Simulation summary

Bi3Cd3La (Cm, #8)
functional: r2SCAN meta-GGA
total magnetic moment per atom: 0.00 Bohr magnetons per atom

Eu2CrO4 (I4/mmm)
functional: r²SCAN+rVV10
total magnetic moment per atom: 0.00 Bohr magnetons per atom

H5PdRb3 (P4/mbm, #127)
functional: DFT (PBE)
total magnetic moment per atom: 0.00 Bohr magnetons per atom

TlSbTeSe (Pm)
functional: r²SCAN+rVV10
total magnetic moment per atom: 0.00 Bohr magnetons per atom

Cs2F6MnNi (R-3m, #166)
functional: r2SCAN meta-GGA
total magnetic moment per atom: 0.50 Bohr magnetons per atom
lab value: saturation moment per atom = 0.24 μB (12R)

Cu3FeO8Pd (R-3m, #166)
functional: r2SCAN meta-GGA
total magnetic moment per atom: 0.00 Bohr magnetons per atom

BaC2Pt (P4/mmm, #123)
functional: r2SCAN meta-GGA
total magnetic moment per atom: 0.00 Bohr magnetons per atom

CrNbW8 (P4/mmm, #123)
functional: r2SCAN meta-GGA
total magnetic moment per atom: 0.00 Bohr magnetons per atom

Cl6MnPdTl2 (C2, #5)
functional: r²SCAN+U
total magnetic moment per atom: 0.00 Bohr magnetons per atom

CN2Na2 (C2/m, #12)
functional: DFT (PBE)
total magnetic moment per atom: 0.00 Bohr magnetons per atom

B19 TiNi (Pmma)
functional: r2SCAN meta-GGA
total magnetic moment per atom: 0.00 Bohr magnetons per atom

IrSSi (P21/c, #14)
functional: r2SCAN meta-GGA
total magnetic moment per atom: 0.00 Bohr magnetons per atom

Fe6GaInSn2 (R3m, #160)
functional: r2SCAN meta-GGA
total magnetic moment per atom: 1.44 Bohr magnetons per atom

AuCaSn (F-43m, #216)
functional: r2SCAN meta-GGA
total magnetic moment per atom: 0.00 Bohr magnetons per atom

AsBiMnO6 (P312, #149)
functional: r²SCAN+U
total magnetic moment per atom: 0.00 Bohr magnetons per atom

Ca2H6Rb3 (I4/mmm, #139)
functional: DFT (PBE)
total magnetic moment per atom: 0.08 Bohr magnetons per atom

Ba2O9SrZr3 (P63/m, #176)
functional: r2SCAN meta-GGA
total magnetic moment per atom: 0.00 Bohr magnetons per atom

MoNaO6W (P4mm, #99)
functional: r2SCAN meta-GGA
total magnetic moment per atom: 0.00 Bohr magnetons per atom

AlCsO6Ti2 (I41/a, #88)
functional: r²SCAN+rVV10
total magnetic moment per atom: 0.00 Bohr magnetons per atom

Li2O3Si (C2/m, #12)
functional: r²SCAN0
total magnetic moment per atom: 0.00 Bohr magnetons per atom

RbLi4F5 (Cmmm)
functional: r²SCAN0
total magnetic moment per atom: 0.00 Bohr magnetons per atom

ZnZr2 (I4/mmm, #139)
functional: r2SCAN meta-GGA
total magnetic moment per atom: 0.00 Bohr magnetons per atom

C6OsTh (P6/mmm, #191)
functional: r²SCAN+rVV10
total magnetic moment per atom: 0.00 Bohr magnetons per atom

CsFO3S (Cc, #9)
functional: HSE06 hybrid DFT
total magnetic moment per atom: 0.00 Bohr magnetons per atom

CaNiO6Se2 (P21/c, #14)
functional: r²SCAN+U
total magnetic moment per atom: 0.00 Bohr magnetons per atom

Pd3Y4 (I-43d, #220)
functional: DFT (PBEsol)
total magnetic moment per atom: 0.00 Bohr magnetons per atom

12R-BaCrO3 (R-3m)
functional: r2SCAN meta-GGA
total magnetic moment per atom: 0.10 Bohr magnetons per atom

AgGeSr (P63/mmc, #194)
functional: r2SCAN meta-GGA
total magnetic moment per atom: 0.14 Bohr magnetons per atom

NbS2Sc (P21/m, #11)
functional: r2SCAN meta-GGA
total magnetic moment per atom: 0.00 Bohr magnetons per atom

monoclinic BiCrO3
functional: DFT (PBE)
total magnetic moment per atom: 0.00 Bohr magnetons per atom
lab value: saturation moment per atom = 0.01 μB (in a saturating field, approximate weak net moment of antiferromagnet, below 120 K)

AlCrTi (Imma, #74)
functional: DFT (PBE)
total magnetic moment per atom: 0.00 Bohr magnetons per atom

NdOCl (P4/nmm)
functional: DFT (PBE)
remark: 4f moments left out
total magnetic moment per atom: 0.00 Bohr magnetons per atom